DFT results

Q: What does PET-MAD corrected by r2SCAN, by classical dynamics give for Cu2Se [P-1] (element: Cu, temperature: 600, vacancies: 0) (remark: from a line fitted to a curved Arrhenius plot)?
A: The Cu diffusion activation energy E_a (pristine crystal, MD with a DFT-corrected MLIP) is 0.33 eV.

Q: What does PET-MAD corrected by r2SCAN, by classical dynamics give for Cu₂S (copper(I) sulfide) [P6₃22, No. 182]?
A: The Cu diffusion activation energy E_a (pristine crystal, MD with a DFT-corrected MLIP) is 0.20 eV and the base-10 logarithm of the tracer self-diffusion coefficient of copper at 600 K with no defects introduced (value or upper bound) is -5.04 log₁₀ of cm²/s.

Q: What does PET-MAD corrected by r2SCAN, by classical dynamics give for Cu7Zr16N16Se12 [Pm]?
A: The Cu diffusion activation energy E_a (pristine crystal, MD with a DFT-corrected MLIP) is 0.17 eV and the base-10 logarithm of the tracer self-diffusion coefficient of copper at 600 K with no defects introduced (value or upper bound) is -5.22 log₁₀ of cm²/s.

Q: What does PET-MAD corrected by r2SCAN, by classical dynamics give for Cu7Se4 [R-3m]?
A: The Cu diffusion activation energy E_a (pristine crystal, MD with a DFT-corrected MLIP) is 0.21 eV and the base-10 logarithm of the tracer self-diffusion coefficient of copper at 600 K with no defects introduced (value or upper bound) is -5.13 log₁₀ of cm²/s.

Q: What does PET-MAD corrected by r2SCAN, by classical dynamics give for Cu29Se16 [P-1] (remark: from a line fitted to a curved Arrhenius plot)?
A: The Cu diffusion activation energy E_a (pristine crystal, MD with a DFT-corrected MLIP) is 0.34 eV.